{"formula": "Mg2Rh5SnSi2", "sg": "P4/mbm", "xc": "DFT (r2SCAN)", "magnesium electric field gradient (Vzz) [×10²¹ V/m²]": 0.83, "ηQ(Mg)": 0.63, "size of the Mg NMR quadrupolar coupling CQ [MHz]": 4.00, "highest nuclear quadrupole resonance frequency of magnesium [MHz]": 1.12, "tin electric field gradient (Vzz) [×10²¹ V/m²]": 5.74, "ηQ(Sn)": 0.00}
{"formula": "Sc4Mg3In", "sg": "I4/mmm", "xc": "DFT (r2SCAN)", "scandium electric field gradient (Vzz) [×10²¹ V/m²]": 0.34, "ηQ(Sc)": 0.94, "size of the Sc NMR quadrupolar coupling CQ [MHz]": 1.83, "highest nuclear quadrupole resonance frequency of scandium [MHz]": 0.356, "indium electric field gradient (Vzz) [×10²¹ V/m²]": -1.46, "ηQ(In)": 0.00}